Within r2SCAN+rVV10, a free-standing (010) slab of monoclinic (P21/c) HfO2 with 12 cation layers (clean surface) (remark: not checked against measurements) is found to have a surface energy γ (mean of both faces) of 1.8 J m⁻², a total energy relative to the bulk m-phase (P21/c) of 249.2 meV per cation and an unsigned vacuum potential jump ΔV_vac between opposite faces of 0.00 eV.
Within r2SCAN on r2SCAN+rVV10 geometries, a free-standing (111) film of 5 cation layers cut from cubic P-43m ZrO2 (at +3% biaxial strain, bare, held to its symmetry) (remark: not checked against measurements; keeps its phase only while its symmetry is held) is found to have a surface energy γ (mean of both faces, relative to the equally strained crystal) of 1.4 J m⁻², a total energy minus that of the strain-free bulk P21/c structure of 564.9 meV per cation and an E_vac(P+ face) − E_vac(P− face) of 0.09 eV.